A neutral tin interstitial (Sn<sub>i</sub>) in MgLaSn (P31m, No. 157) (27-atom host supercell, chemical potentials taken from the elemental phases) was studied in r2SCAN+D3(BJ)-ATM+SOC (remark: doubtful: it includes the strain energy of another functional's geometry), where its formation enthalpy equals 0.92 eV.
Within SevenNet-l3i5 (machine-learned potential), a neutral zirconium vacancy defect (Vac<sub>Zr</sub>) (next to 7 Cu) in Zr<sub>4</sub>CoCu<sub>3</sub> (Pmm2, No. 25) (32-atom host supercell, chemical potentials taken from the elemental phases) is found to have a formation enthalpy of 2.04 eV.
Neutral carbon at an interstitial site (C<sub>i</sub>) in Ba<sub>3</sub>Ta<sub>2</sub>O<sub>7</sub> (I4/mmm, No. 139) (24-atom host supercell, chemical potentials taken from the elemental phases) was studied in r²SCAN, where its formation enthalpy equals 2.13 eV.
A neutral carbon vacancy defect (Va<sub>C</sub>) in Nb<sub>4</sub>V<sub>2</sub>CN<sub>5</sub> (P3m1, No. 156) (48-atom host supercell, chemical potentials taken from the elemental phases) was studied in PBEsol, where its formation enthalpy equals 1.40 eV.
Within LDA, a neutral barium vacancy defect (Vac<sub>Ba</sub>) (12-fold site) in 6H-Ba<sub>3</sub>SrTa<sub>2</sub>O<sub>9</sub> (30-atom host supercell, chemical potentials taken from the elemental phases) (remark: doubtful: it includes the strain energy of another functional's geometry) is found to have a formation enthalpy of 10.15 eV.
Within optPBE-vdW, a neutral germanium-on-manganese antisite (Ge<sub>Mn</sub>) (site 1 of 3) in Mn<sub>4</sub>Fe<sub>2</sub>GeSi (P-4m2, No. 115) (32-atom host supercell, chemical potentials taken from the elemental phases) (remark: doubtful: it includes the strain energy of another functional's geometry) is found to have a formation enthalpy of 1.86 eV.
Within PBEsol, a neutral germanium-on-silicon antisite (Ge<sub>Si</sub>) in ordered TiSi<sub>0.5</sub>Ge<sub>1.5</sub> (C222, No. 21) (36-atom host supercell, chemical potentials taken from the elemental phases) is found to have a formation enthalpy of 0.17 eV.
A neutral silicon-on-zinc antisite (Si<sub>Zn</sub>) in BaZn<sub>2</sub>GeSi (I4mm, No. 107) (25-atom host supercell, chemical potentials taken from the elemental phases) was studied in r²SCAN, where its formation enthalpy equals 1.18 eV.
Within r2SCAN+D3(BJ), neutral hydrogen at an interstitial site (H<sub>i</sub>) in Zr<sub>4</sub>C<sub>2</sub>NO (R-3m, No. 166) (32-atom host supercell, chemical potentials taken from the elemental phases) is found to have a formation enthalpy of 0.55 eV.
A neutral magnesium-on-lanthanum antisite (Mg<sub>La</sub>) in MgLa<sub>2</sub>Sn<sub>9</sub> (P4/mmm, No. 123) (24-atom host supercell, chemical potentials taken from the elemental phases) was studied in HSE06 (remark: doubtful: it includes the strain energy of another functional's geometry), where its formation enthalpy equals 2.47 eV.
Within rMS-RPBEl, a neutral iodine vacancy defect (Vac<sub>I</sub>) in K<sub>2</sub>FeO<sub>6</sub>I (Fm-3m, No. 225) (40-atom host supercell, chemical potentials taken from the elemental phases) (remark: not the ground state; doubtful: it includes the strain energy of another functional's geometry) is found to have a formation enthalpy of 6.13 eV.
Within PET-OMat-S (machine-learned potential), a neutral phosphorus vacancy defect (Vac<sub>P</sub>) in GaBNP (Pmc2<sub>1</sub>, No. 26) (32-atom host supercell, chemical potentials taken from the elemental phases) is found to have a formation enthalpy of 2.59 eV.
A neutral calcium vacancy defect (Vac<sub>Ca</sub>) in Sr<sub>3</sub>Ca<sub>2</sub>Al<sub>5</sub>Sn (P-6m2, No. 187) (33-atom host supercell, chemical potentials taken from the elemental phases) was studied in PBEsol, where its formation enthalpy equals 1.45 eV.
Within LDA, a neutral indium vacancy defect (Vac<sub>In</sub>) (site 4 of 4) in CaLa<sub>2</sub>In<sub>9</sub> (P4/mmm, No. 123) (24-atom host supercell, chemical potentials taken from the elemental phases) (remark: doubtful: it includes the strain energy of another functional's geometry) is found to have a formation enthalpy of 1.30 eV.
A neutral Se vacancy in Zn2SnSe4 (I-42m) (35-atom cell, from the pure elements) was studied in r²SCAN, where its formation enthalpy equals 1.90 eV.
Within r2SCAN+D3(BJ), a neutral Ga vacancy (site 3 of 7) in InGa7TeSe7 (P1) (32-atom cell, from the pure elements) (remark: doubtful: it includes the strain energy of another functional's geometry) is found to have a formation enthalpy of 2.66 eV.
A neutral F interstitial in Bi3SbSe3Te3 (Cm) (30-atom cell, from the pure elements) was studied in SevenNet-l3i5 (machine-learned potential) (remark: doubtful: it includes the strain energy of another functional's geometry), where its formation enthalpy equals -2.01 eV.
A neutral titanium vacancy defect (Vac<sub>Ti</sub>) in ZrTiMo<sub>2</sub>Si<sub>4</sub> (Pmm2, No. 25) (32-atom host supercell, chemical potentials taken from the elemental phases) was studied in PBEsol, where its formation enthalpy equals 3.00 eV.
Within TPSS, a neutral zinc-on-copper antisite (Zn<sub>Cu</sub>) in Cu<sub>2</sub>ZnO<sub>4</sub> (C2/c, No. 15) (28-atom host supercell, chemical potentials taken from the elemental phases) (remark: doubtful: it includes the strain energy of another functional's geometry) is found to have a formation enthalpy of -0.36 eV.
Within r2SCAN+SOC, neutral hydrogen at an interstitial site (H<sub>i</sub>) in HfRh<sub>2</sub>Zn (Fm-3m, No. 225) (32-atom host supercell, chemical potentials taken from the elemental phases) (remark: doubtful: it includes the strain energy of another functional's geometry) is found to have a formation enthalpy of 0.63 eV.
Within r2SCAN+SOC, a neutral iridium-on-copper antisite (Ir<sub>Cu</sub>) in Ir<sub>2</sub>CuZn<sub>5</sub> (I4/mmm, No. 139) (32-atom host supercell, chemical potentials taken from the elemental phases) (remark: doubtful) is found to have a formation enthalpy of 0.06 eV.
A neutral silver interstitial (Ag<sub>i</sub>) in AuAg<sub>12</sub>Sn<sub>6</sub> (R-3, No. 148) (38-atom host supercell, chemical potentials taken from the elemental phases) was studied in PBEsol, where its formation enthalpy equals -0.17 eV.
A neutral mercury vacancy defect (Vac<sub>Hg</sub>) (next to 1 S and 3 Te) in Hg<sub>2</sub>Zn<sub>4</sub>STe<sub>5</sub> (Cm, No. 8) (36-atom host supercell, chemical potentials taken from the elemental phases) was studied in PET-MAD-S 1.6 (machine-learned potential), where its formation enthalpy equals 1.40 eV.
Within LDA, a neutral Ge vacancy (site 1 of 2) in GeSi3 (P-4m2) (48-atom cell, Si-rich) (remark: doubtful: it includes the strain energy of another functional's geometry) is found to have a formation enthalpy of 2.99 eV.